With r²SCAN-D4//ωB97X-D3(BJ), we obtain for the gas-phase dissociative ionization e⁻ + SnI3 → SnI2⁺ (rearranged) + I + 2 e⁻ (remark: not checked against measurements) a thermochemical threshold at 0 K of 9.83 eV.

With ωB97M-V//ωB97X-D3(BJ), we obtain for the dissociation of CF3CH2OCF2CHF2⁺ into CHF2CF2OCH2 and CF3⁺ in the gas phase (parent molecule: 1,1,2,2-tetrafluoroethyl 2,2,2-trifluoroethyl ether) (remark: not checked against measurements) a dissociation energy (T = 0 K) of 1.98 eV.

With rev-vdW-DF2, we obtain for Si-terminated TiSi(210) (lattice constants b < c < a) with adsorbed CH3CH2CHC (remark: this method missed its lab check) a formation energy relative to CH4(g) and H2(g) of 3.24 eV.

Calculations on one He atom in low-density amorphous SiO2 (at one cell's bottleneck, centred 2.83 Å from the nearest atom of the undisturbed glass, closest contact He to O 2.85 Å) with PBE0-D3(BJ) on r²SCAN+rVV10 geometries (remark: not checked against measurements; the glass is a bond-switching model; what the saddle joins is unconfirmed) yield an E_TS − E_gas for permeation (TS: highest point of the easiest path through the glass, gas: free-gas reference state) of -0.04 eV and an E_TS − E_min for diffusion (TS: highest point of the easiest path through the glass, min: lowest-energy site) of 0.01 eV.

Calculations on the 2H polytype of WSe2 (P63/mmc) with tantalum replacing 12.5% of the tungsten (2.0×10²¹ dopant atoms per cm³) (bulk layered crystal, periodic array of neutral dopants, at the undoped r2SCAN+rVV10 lattice, no spin-orbit coupling) with TASK on r²SCAN+rVV10 geometries (remark: the same calculation in HSE06 missed its lab check) yield a computed host band gap change from the same number of free holes alone (jellium countercharge, no dopant atoms) of 0.008 eV.

With rev-vdW-DF2 + harmonic transition-state theory, we obtain for inward diffusion of H at the Al-terminated RuAl(100) surface (the most weakly bound atom of an adsorbed layer of 9.8 H atoms/nm² (7 per cell), with the others left on the surface, from its most stable site on the surface to that up to 2.15 Å deep, no tunneling) (remark: not checked against measurements) a log₁₀(k/s⁻¹) at 200 °C of 1.8, a log₁₀(k/s⁻¹) at 300 °C of 3.7 and a log₁₀(k/s⁻¹) at 400 °C of 5.1.

Calculations on a Ni_Al center in corundum (alumina) (charge +1, no free-carrier scattering, averaged over directions) with r²SCAN + T-matrix and Boltzmann transport (remark: this method missed its lab check on dopants that give free carriers; the defect's scattering is probably a little low) yield a κ_ph (T = 300 K, n_def = 1 × 10¹⁷ cm⁻³) of 39.5 W/(m K), a phonon thermal conductivity at 300 K and a defect density of 1 × 10¹⁸ cm⁻³ of 39.5 W/(m K), a lattice thermal conductivity at 300 K for a defect concentration of 1 × 10¹⁹ cm⁻³ of 39.1 W/(m K), a κ_latt(300 K) at a defect concentration of 1×10²⁰ cm⁻³ of 36.0 W/(m K) and a lattice thermal conductivity (LTC) with 1 × 10^21 defects/cm^3 at T = 300 K of 24.3 W/(m K).

With HSE06 + Boltzmann transport with a constant mean free path, we obtain for In6Au4Rb (P-6m2, No. 187) (r2SCAN structure) (remark: the same calculation in r2SCAN missed its lab check) a normal Hall coefficient at 295 K (low field along a, negative for n-type conduction) of 1.75 ×10⁻¹⁰ m³/C, a low-field ordinary R_H (295 K, H ∥ c) of 8.30 ×10⁻¹⁰ m³/C and an ordinary ⟨R_H⟩ (295 K, B → 0, orientation average) of 3.93 ×10⁻¹⁰ m³/C.

Calculations on the gas-phase ion-pair formation e⁻ + MoCl4(OtBu) → MoCl4⁻ + OtBu⁺ (rearranged) + e⁻ with PBE0-D3(BJ)//ωB97X-D3(BJ) (remark: not checked against measurements) yield a thermochemical threshold at 0 K of 5.61 eV.

Calculations on the reaction HfCl4 → HfCl3* + Cl* at a full inhibitor layer of acetylacetone (enol) (bound by Hacac → C5H7O2* + ½ H2; 2.5 per nm²) on clean ruthenium (0001) surface (1.57 nm² cell) with rev-vdW-DF2//r²SCAN+rVV10 (remark: not checked against measurements; the inhibitors move aside, over an unknown barrier) yield a transition-state energy relative to the separated reactants of -0.52 eV, an activation energy E_a referenced to the adsorbed state of 0.47 eV, a change in transition-state energy on inhibition, inhibited minus uninhibited, most favourable site on each surface of 1.81 eV and an energy change of reaction from isolated reactants to adsorbed products of -1.02 eV.

With LDA, we obtain for wurtzite-structure ZnO with 66.7% of its cation sites occupied by Mg ((0001) film at +1% biaxial strain, one quasi-random Mg32Zn16O48 cell, single domain) (remark: the same calculation in r2SCAN+rVV10 missed its lab check) a d33,f (clamped film, out-of-plane) of 14.62 pm/V.

With ωB97M-V//ωB97X-D3(BJ), we obtain for the ionizing electron–CoCl2(NH3) collision in the gas phase that yields the CoCl2 cation, a neutral NH3 fragment and 2 free electrons (remark: not checked against measurements) a thermochemical threshold at 0 K of 11.89 eV.